At the PBEsol level, the As1 Hg1 Sb1 (112̄0) surface [R3m] (film thickness 9.7 Å) shows a surface energy of 0.32 J/m².
At the PBEsol level, a neutral Fe antisite on the Ti site in Co5 Fe2 Ti1 [I4/mmm] (32 atoms per supercell) (remark: doubtful) shows a mean outward shift of the defect site's first shell of neighbours of -0.025 Å and a largest shift of a host atom of 0.046 Å.
According to SevenNet-l3i5 (machine-learned potential), the As3 Ga2 In1 (100) surface [C2] (film thickness 18.4 Å) has a surface energy of 0.48 J/m².
At the HSE06 level, the Ca1 Ni1 Si2 (001) surface [Cmcm] (film thickness 5.8 Å) (remark: doubtful: it includes the strain energy of another functional's geometry) shows a surface energy of 1.35 J/m².
According to SevenNet-l3i5 (machine-learned potential), Ge1 Se1 Sn1 Te1 [R3m] has a volume of 28.6 Å³ per atom.
According to r2SCAN, Ge2 Pd1 Pt1 [Pmn2₁] has a bulk modulus of 148 GPa.
At the r2SCAN level, a Fe-on-Mn substitution in beta-MnO₂ (on 1 of 8 sublattice sites) shows a lattice constant a of 4.374 Å, a lattice constant c of 2.857 Å, a mean distance from the doped site to its 6 nearest neighbours of 1.864 Å and a change in volume per atom of -0.576 %.
According to MACE-MPA-0 (machine-learned potential), a neutral N vacancy (site 1 of 3) in WMo5N3 [P3m1] (36-atom cell, from the pure elements) has a formation energy of 1.06 eV.
At the HSE06 level, a Ni-on-Mg substitution in hexagonal MgB₂ (on 1 of 8 sublattice sites) shows a density of states within about 0.4 eV of the Fermi level of 0.174 states/eV per atom.
At the LDA level, a neutral La antisite on the Na site (site 1 of 2) in Cl6 K1 La1 Na2 [R3] (30 atoms per supercell, pure elements as reference) (remark: doubtful: it includes the strain energy of another functional's geometry) shows a formation energy of 1.18 eV.
According to PBEsol, Sc3Ir3Ge2Si [P31m] has a density of states within about 0.4 eV of the Fermi level of 0.336 states/eV per atom.
At the WC level, a Pb-on-Li substitution in I1 Li1 O3 [P3] (on 1 of 6 sublattice sites) (remark: doubtful: it includes the strain energy of another functional's geometry) shows a substitution energy of 4.07 eV.